1. aqueous reaction Y(OH)$_2$(H$_2$O)-OSi(OH)$_3$ + H$_3$PO$_4$ (Y–O cleavage, Y silicate cluster model), extra explicit waters: 3, etchant: 1 M, path: new group binds to the metal first: PBE0-D3(BJ)/SMD//B3LYP-D4 (remark: this method missed its lab check; includes the metal's uptake of water; the metal may hold too few waters; forms with a further bridge, which can be much lower, were left out) free energy of the pre-reaction complex with respect to the isolated reactants at 25 °C -107.8 kJ mol⁻¹, Gibbs free energy change ΔG on going from the separated reactants to the second TS (Y–O bond formation) at 25 °C -111.7 kJ mol⁻¹, free energy of intermediate 2, with the bond unbroken and a new non-aqua ligand on the metal centre, relative to the isolated reactants at 25 °C -135.8 kJ mol⁻¹
2. sandwich of m-phase HfO$_2$(010) between tungsten (110) slabs (oxygen content raised by 5.6 atoms per nm²), W atom (bonded to 1 C at 2.03 Å, 1 O at 2.55 Å and 9 W at 2.65 to 3.19 Å; bonded to the added C; in the electrode's outer plane) at C on O's site (1.5 Å outside the electrode's outer plane) in a stack: r²SCAN ΔSCF (remark: atoms' shifts narrowly missed their lab check; one small model of the interface) W 4f core-level shift (CLS) referenced to the same atom in the defect-free cell -0.23 eV
3. wurtzite AlN with In on 8.33% of the cation sites and Gd on 8.33% of the cation sites, stress-free, one quasi-random Al40In4Gd4N48 cell, lowest unconstrained path found for polarization reversal in 48 formula units: HSE06 on r²SCAN+rVV10 geometries (remark: 4f levels left out) calculated bandgap energy (at the transition state) 4.0 eV
4. hydrolysis in aqueous acid (H$_3$O⁺) of the silicon–oxygen bond of SiF$_3$-OPO(OH)$_2$ (a cluster representing phosphorus-doped silica glass), associative pathway, 3 additional explicit waters, etchant concentration 1 mol/L: r²SCAN-D4/SMD//B3LYP-D4 (remark: this method missed its lab check; probably too high, as the hydronium must stay beside the bond) relative Gibbs energy of intermediate 1 (adduct, 25 °C, separated reactants = 0) -0.4 kJ mol⁻¹